* GaMgZn (space group I4mm): DFT (PBEsol) (remark: doubtful) avg. Fermi velocity vF 11.50 10⁵ m/s
* Hg₈O₂S₃SeTe₂ (space group Pmm2), on the lattice of Cd8S3O2SeTe2: DFT (PBEsol) (remark: doubtful) extinction coefficient k at 589 nm 1.114
* CrSbO4 (space group Cmmm): WC net magnetization 0.50 Bohr magnetons per atom
* C₇H₉NO₂S (space group P1): HSE06+D3 (remark: doubtful) CBM effective mass 2.53 mₑ